DFT results

Q: What does HSE06 hybrid DFT give for a neutral vacancy on the S sublattice (next to 1 Ga and 2 In) in InGaSTe in Pm, No. 6 (32-atom cell)?
A: The calculated largest eigenvalue gap in the neighborhood of the Fermi level is 0.853 eV and the calculated HOMO-LUMO energy gap ΔE_HL is 0.853 eV.

Q: What does HISS give for a sheet of CoSb2O3Br2 in P-1 (2 layers) (remark: not the ground state)?
A: The m_h* (harmonic average over directions) is 1.008 m_e and the largest local magnetic moment (spin contribution) is 2.643 μB.

Q: What does PET-OMat-S (machine-learned potential) give for the (11-20) face of palladium(II) metaarsenate (PdAs2O6) in P-31m, No. 162 (4.9 Å film)?
A: The surface energy per unit area is 0.34 J/m2.

Task: estimate the r2SCAN meta-GGA result for MgLaPt4Al2 in R-3m, No. 166.
Answer: electronic DOS in a window of about ±0.4 eV centered on the Fermi energy 0.355 states/eV per atom

Q: What does PET-OMat-S (machine-learned potential) give for CoPt2Pd2 in I4/mmm, No. 139 (remark: without LO-TO splitting)?
A: The maximum zone-center phonon frequency (no LO-TO splitting) is 233 1/cm.

Q: What does DFT (PBEsol) give for a (100)-oriented film of YCo2BGe (about 7 Å thick (on the ordered crystal's own axes), with Ni for the outermost Co)?
A: The average nearest-neighbor distance ⟨d_NN⟩ is 2.165 angstrom, the out-of-plane distance between the outermost atoms is 5.825 angstrom and the d_NN between a substituted site and the rest of the film is 2.043 angstrom.

Q: What does r2SCAN+D3(BJ) give for Nb2CSSe in P3m1, No. 156?
A: The electronic DOS in a window of about ±0.2 eV centered on the Fermi energy is 0.228 states/eV per atom.

Q: What does DFT (PBEsol) give for Mg2La3Au3Sn in Amm2, No. 38?
A: The E_form is -0.75 eV per atom.